DFT results

1. Br₃Cd (C2): TASK harmonic average of the effective mass of holes over crystal directions 2.238 m_e